Calculated properties

* cubic diamond (carbon): PBE+D3 frequency of the q = 0 transverse optical mode 1306 cm^-1, LO(Γ) frequency 1306 cm^-1 [experiment: zone-centre TO phonon 1332 cm⁻¹ (diamond, first-order Raman shift), zone-centre LO phonon 39.9 THz (diamond, 300 K, degenerate TO/LO mode, Raman spectroscopy)]
* Nd2Zr2O7 (neodymium zirconate) (No. 227): r²SCAN+D4 (remark: the highest polar mode's) frequency of the q = 0 transverse optical mode 501 cm^-1
* Ca12Al14O33 (C12A7) (No. 82): r²SCAN (remark: the highest polar mode's) frequency of the q = 0 transverse optical mode 933 cm^-1
* rock-salt manganese monoxide (No. 225): GGA-PBEsol (remark: the mean of the levels into which its lower symmetry splits it) frequency of the q = 0 transverse optical mode 106 cm^-1 [experiment: zone-centre TO phonon 262 cm⁻¹ (infrared reflectivity oscillator fit)]
* fluorite calcium fluoride: revPBE frequency of the q = 0 transverse optical mode 205 cm^-1 [experiment: zone-centre TO phonon 258 cm⁻¹ (fluorite, far-IR reflectance)]
* LiH (Fm-3m): HSE frequency of the q = 0 transverse optical mode 607 cm^-1 [experiment: zone-centre TO phonon 590 cm⁻¹ (not a low-temperature value)]
* rock-salt calcium sulphide: HSE06+D3 frequency of the q = 0 transverse optical mode 249 cm^-1 [experiment: zone-centre TO phonon 229 cm⁻¹]
* cubic KTO: HSE (remark: the highest polar mode's) frequency of the q = 0 transverse optical mode 528 cm^-1
* AlAs (aluminum arsenide): PET-OMat, harmonic, on a structure that the potential relaxed and DFT didn't frequency of the q = 0 transverse optical mode 348 cm^-1 [experiment: zone-centre TO phonon 361 cm⁻¹]
* zinc-blende aluminium phosphide (No. 216): revPBE+D3 frequency of the q = 0 transverse optical mode 453 cm^-1 [experiment: zone-centre TO phonon 13.2 THz, or 440.3 cm⁻¹]
* elpasolite CABB: HSE (remark: the highest polar mode's) frequency of the q = 0 transverse optical mode 129 cm^-1
* rock-salt NaF (Fm-3m): rVV10 frequency of the q = 0 transverse optical mode 255 cm^-1 [experiment: zone-centre TO phonon 246.2 cm⁻¹ (300 K)]